DFT results

Cs2AgU2S6 [C2/m] was studied in HSE, where its theoretical minimum vertical gap between the valence and conduction bands equals 0.53 eV. Within r2SCAN+rVV10, KTlSiTe2Se [C2/m] is found to have a closest Si–Se contact distance of 2.23 Å, a closest Si–Te contact distance of 2.49 Å, a closest Tl–Se contact distance of 3.14 Å and a closest K–Se contact distance of 3.32 Å.